DFT results

formula	space group	system	method	remark	result
Al2Zn3Sr	Cmmm	-	DFT-r2SCAN	-	bulk modulus B_0 66 GPa
WZr15N16(20-21)	P-3m1	-	DFT-r2SCAN	-	surface energy per unit area 2.07 J m-2
Ge2SeS3	P42/nmc	-	r2SCAN+rVV10	-	bulk modulus B_0 23 GPa
Mg4Ca5N6	C2/m	-	DFT-r2SCAN	-	computed E_g 2.39 eV
Ga2SrBa3Sb2O12	P63mc	-	evGW0	-	computed E_g 4.04 eV
Zn5Te4Se	I-4	Sb on Te's site	r2SCAN, against HSE06's band edges	-	acceptor ionization energy 0.53 eV; min(E_T − E_V, E_C − E_T) for the deepest defect level 0.53 eV; peak emission energy E_em of the defect 1.56 eV; defect capture barrier E_b (classical) 5.05 eV
Hf4Cu3K5O12	P-62m	-	the study of doping limits (r2SCAN, against HSE06's band edges)	-	n-type doping limit below the conduction band minimum 2.66 eV
TlAl7Cr7GeSb8O48	Cmm2	-	r2SCAN+U	-	bulk modulus B_0 228 GPa
Al5Sc4La6BO24	I-4c2	-	r2SCAN+U ΔSCF, scaled to measurement	-	estimated energy of the first Ce³⁺ 4f–5d absorption band 1.98 eV
Pt45Y13La6	R3m	-	DFT-r2SCAN	-	net magnetic moment μ 0.00 μ_B/atom
Ge2SiSe4Br4	P2221	(032) surface	r2SCAN+rVV10	perhaps lowered by a distortion	surface energy per unit area 0.11 J m-2
PtRuSc2(110)	Fm-3m	-	DFT-r2SCAN	-	electron work function 4.10 eV